PET-OMAD-S (machine-learned potential) gives monoclinic AlGa7As8 in #8 ((100) plane strained biaxially by +2%) a strain-induced change in total energy of 7.870 meV atom⁻¹ and an average of the two in-plane principal stresses (tension taken as positive) of 2.677 GPa.
MACE-MPA-0 (machine-learned potential) predicts that cubic Cd3ZnO4 in #215 (uniaxial [001] strain of +2.25%) has a strain-induced change in total energy of 0.757 meV atom⁻¹ and a uniaxial tensile stress (negative in compression) of 0.725 GPa.
GFN1-xTB (tight binding) predicts that hexagonal close-packed Ru ((0001) plane strained biaxially by +1%) has a strain-induced change in total energy of 4.202 meV atom⁻¹ and an average of the two in-plane principal stresses (tension taken as positive) of 4.480 GPa.
PET-OMat-S (machine-learned potential) predicts that monoclinic Ni2Pt2SiGe3 in #6 (+3% (001) biaxial strain, out-of-plane dimension fixed) has a strain-induced change in total energy of 24.85 meV atom⁻¹ and an average of the two in-plane principal stresses (tension taken as positive) of 8.230 GPa.
MACE-MPA-0+D3(BJ) (machine-learned potential) gives orthorhombic TaScO4 in #36 (uniaxial [100] strain of +2.4%) a strain-induced change in total energy of 3.879 meV atom⁻¹ and a uniaxial tensile stress (negative in compression) of 4.212 GPa.
PET-OMat-S (machine-learned potential) gives hexagonal La2O3 in P-3m1 (-0.75% biaxial strain in the (10-10) plane) a strain-induced change in total energy of 0.584 meV atom⁻¹ and an average of the two in-plane principal stresses (tension taken as positive) of -0.765 GPa.
PET-MAD-S 1.6+D3(BJ) (machine-learned potential) gives B3 ZnO (uniaxial [111] strain of -0.8%) a strain-induced change in total energy of 0.421 meV atom⁻¹ and a uniaxial tensile stress (negative in compression) of -1.389 GPa.
rigid-ion Morse (force field) gives tetragonal BaTiO3 in P4mm (+2.4% biaxial strain in the (110) plane, other dimensions held) (remark: doubtful) a strain-induced change in total energy of 17.21 meV atom⁻¹ and an average of the two in-plane principal stresses (tension taken as positive) of 8.444 GPa.
PET-MAD-S 1.6+D3(BJ) (machine-learned potential) gives orthorhombic Al2GaP3 in #21 (-3% (010) biaxial strain, out-of-plane dimension fixed) a strain-induced change in total energy of 22.71 meV atom⁻¹ and an average of the two in-plane principal stresses (tension taken as positive) of -6.457 GPa.
PET-OMat-S (machine-learned potential) gives monoclinic Zr2HfCN2 in #5 (+3.6% axial strain along [010] at fixed cross-section) a strain-induced change in total energy of 19.62 meV atom⁻¹ and a uniaxial tensile stress (negative in compression) of 13.84 GPa.
GFN1-xTB (tight binding) gives trigonal Al3P2As in #156 (under +3.38% shear between [11-20] and [1-100]) a strain-induced change in total energy of 2.938 meV atom⁻¹ and a stress in shear of 1.296 GPa.
DFT (PBE) gives monoclinic Al3InZn2O8 in #8 ((010) plane strained biaxially by -1.5%) a strain-induced change in total energy of 4.424 meV atom⁻¹ and an average of the two in-plane principal stresses (tension taken as positive) of -4.379 GPa.